| compound | symmetry | theory | remark | heat of formation [eV/atom] |
|---|---|---|---|---|
| Ga$_{3}$Al$_{2}$N$_{3}$P$_{2}$ | #160 | PET-OMat-S (machine-learned potential) | - | -0.5 |
| Cu2Ge | P-62m | LAK | doubtful: it includes the strain energy of another functional's geometry | 0.1 |
| Ga$_{4}$PAs$_{2}$N | #38 | r²SCAN | - | -0.3 |
| MgV2O2F8 | C2/m | r²SCAN+rVV10 | - | -3.1 |
| RuAl$_{3}$ | #223 | SevenNet-0 (machine-learned potential) | - | -0.5 |
| HfNb$_{5}$Pd$_{2}$ | #71 | r²SCAN | - | -0.1 |
| ordered PdSe$_{1.75}$S$_{0.25}$ | #156 | r²SCAN+rVV10 | doubtful: it includes the strain energy of another functional's geometry | -0.3 |
| BaCa3Sn2Bi2 | Fmmm | PET-OMat-S (machine-learned potential) | - | -0.6 |
| K$_{3}$BP$_{2}$ | #15 | GGA-PBEsol | - | -0.4 |
| YNb$_{2}$Ni$_{2}$ | #139 | RPA@r²SCAN | - | 0.0 |
| NaAcPb2S4 | I4/mmm | GGA-PBEsol | - | -1.2 |
| Zn$_{5}$OSe$_{4}$ | #119 | GGA-PBEsol | - | -0.7 |
| InScCu$_{4}$ | #216 | r²SCAN | - | -0.3 |
| Cu$_{2}$AgZn | #99 | r²SCAN | - | 0.0 |
| LaRhGe | #187 | GGA-PBEsol | - | -0.8 |
| MgSnSbBi | #160 | GGA-PBEsol | - | 0.0 |